Computed values

We ran r²SCAN+rVV10 shifted to the HSE06 gap on Bi4MnS7 (space group C2/m) and found that its static refractive index n(0) is 3.38, its optical dielectric constant is 11.4, its refractive index at 589 nm is 4.09, its birefringence in the long-wavelength limit is 0.356, its double refraction for 589 nm light is 0.606 and its direct optical absorption onset E_onset at 1 μm⁻¹ is 2.10 eV.